First-principles data

We ran r²SCAN on r²SCAN+rVV10 geometries on a surface Al atom (bonded to 6 Al, and to N of the adsorbate; 0.6 Å above the adsorbate-free surface's top heavy atom; one of 2 alike) beside intact adsorbed Ti(NMe2)4 on bare Al(111) slab (coverage 0.91 per nm²) (remark: partly dissociated, with a bond stretched by over 18%) and found that its ground-state Bader charge of Al is 0.81 e and its final-state Bader charge of Al, including the core-hole charge is -0.36 e. When a surface Al atom (bonded to 3 O, and to Cl of the adsorbate; 0.2 Å below the adsorbate-free surface's top heavy atom) beside intact adsorbed ZrCl4 on bare amorphous Al2O3 (coverage 0.90 per nm²) is calculated with r²SCAN on r²SCAN+rVV10 geometries (remark: one small patch, and a learned potential made the glass; at best metastable, as a reacted form is lower), the ground-state Bader charge of Al is 2.46 e and the final-state Bader charge of Al, including the core-hole charge is 2.87 e.